r²SCAN+rVV10 gives a free-standing (100) film of 6 cation layers cut from antipolar orthorhombic (Pbca) ZrO2 (indexed on a 10.1 × 5.3 × 5.1 Å cell, with 1 × (3 O replaced by 2 N) on each face per 27 Å² cell) (remark: not checked against measurements) a γ_surf (mean of both faces, relative to the crystal and free NH3 and H2O at 0 K) of 5.14 J/m², a relative energy (references: monoclinic P21/c bulk, free NH3 and free H2O, 0 K) of 1451.6 meV per cation, an E_rel of the parent crystal (reference: bulk monoclinic P21/c) of 21.0 meV per cation, a formation energy from the clean slab per 2 N substituted for 3 O (NH3 consumed, H2O released, negative if exothermic) of 5.046 eV, a magnitude of the vacuum-level offset between the two faces of 0.00 eV and an ionization potential change ΔI compared with the bare slab (bulk valence band top to vacuum level, both faces averaged) of -1.64 eV. one-shot HSE06 on r²SCAN+rVV10 orbitals and geometries predicts that a freestanding Hf0.5Zr0.5O2 membrane with (101) faces and 5 cation layers, derived from the tetragonal P42/nmc polymorph (indexed with a = 3.6 Å, b = 3.6 Å, c = 5.2 Å, alternating Hf/Zr planes, -1.5% in-plane biaxial strain, unpassivated) (remark: not checked against measurements) has a γ_surf (mean of both faces, relative to the equally strained crystal) of 1.08 J/m², an energy with respect to strain-free monoclinic bulk (P21/c) of 425.5 meV per cation and an E_bulk(parent crystal, same strain) − E_bulk(monoclinic P21/c, unstrained) of 131.7 meV per cation. HSE06 on r²SCAN+rVV10 geometries predicts that an m-HfO2 (100) slab in vacuum (P21/c, 6 cation layers) (each face with 2 O exchanged for NH per 27 Å²) (remark: not checked against measurements) has a γ_surf (mean of both faces, relative to the crystal and free NH3 and H2O at 0 K) of 2.72 J/m², a relative energy (references: monoclinic P21/c bulk, free NH3 and free H2O, 0 K) of 768.6 meV per cation and a reaction energy ΔE per replacement of O with NH on the pristine film, consuming NH3 and releasing H2O (negative if favourable) of 0.759 eV.